DFT results

We ran r²SCAN, quasi-harmonic to first order on scandium zirconium nitride (ScZr3N4) (#221) and found that its r²SCAN orientation-averaged coefficient of linear thermal expansion at 300 K is 6.6 10⁻⁶/K, its mean linear CTE (300–1000 K, r2SCAN) is 7.8 10⁻⁶/K, its average Grüneisen parameter at 300 K (r2SCAN) is 1.77 and its (∂P/∂T)_V at 300 K (r2SCAN) is 4.89 MPa/K.
When LiCuGe (P4/nmm) is calculated with the RPA on the bulk modulus (on r²SCAN's orbitals), the B0 (RPA) is 36.7 GPa.
When the (010) surface of LiScF4 (Pbcn) is calculated with r2SCAN meta-GGA, the surface energy γ is 0.42 J/m^2.
When calcium tin chloride (Ca2SnCl6) (#162) is calculated with r²SCAN+rVV10, the net magnetization is 0.00 Bohr magnetons per atom.
We ran PBEsol+DMFT at 600 K with a fixed double counting, paramagnetic on yttrium cobalt germanide (YCoGe2) (#63) and found that its DMFT gap in the paramagnetic phase is 0.0 eV, its DMFT quasiparticle mass enhancement m*/mb is 1.17, its γ per formula unit (DMFT) is 5.0 mJ/(mol K²), its maximum instantaneous local moment along a single axis (DMFT) is 1.35 μB and its largest long-time local moment (z component, paramagnetic DMFT) is 0.10 μB.
When the (010) surface of Sr3MgO4 (Amm2) is calculated with r2SCAN meta-GGA, the surface energy γ is 0.80 J/m^2.
When AsSCl (#14) is calculated with r²SCAN+rVV10, the compression modulus is 12 GPa.
When Sr2CeO4 (Pbam) is calculated with r²SCAN+U, the net magnetization is 0.00 Bohr magnetons per atom.
We ran diffusion Monte Carlo on cohesion (with LDA's fixed nodes, against r²SCAN) on CsBaPO4 (#11) and found that its DMC correction to the cohesive energy is -0.02 eV/atom.
We ran r2SCAN meta-GGA on a (110)-oriented surface of titanium tungsten phosphide (TiWP2) (#44) and found that its surface energy γ is 2.26 J/m^2.
We ran r2SCAN meta-GGA on V3CSb (Cmcm) and found that its shear modulus μ is 78 GPa and its tensile modulus is 194 GPa.
When Rb2Ca(TeO3)2 (#166) is calculated with r2SCAN meta-GGA, the net magnetization is 0.00 Bohr magnetons per atom.
We ran r2SCAN meta-GGA on lanthanum nickel silicide (LaNiSi2) (#63) and found that its ρ_calc is 5.85 g/cc, its formation energy with respect to competing phases is -25 meV per atom, its cohesive energy of the solid is 5.31 eV/atom and its density of states at the Fermi level is 0.41 per eV per atom.
When ScMoSi (Pnma) is calculated with r2SCAN meta-GGA, the net magnetization is 0.00 Bohr magnetons per atom.
We ran r2SCAN meta-GGA on BiMg2FeO6 (R3) and found that its shear modulus μ is 77 GPa and its tensile modulus is 198 GPa.
When the Hf-Ti-Mn-Co compound HfTi2MnCo8 (#160) is calculated with r2SCAN meta-GGA, the volume is 12.7 Å³/atom.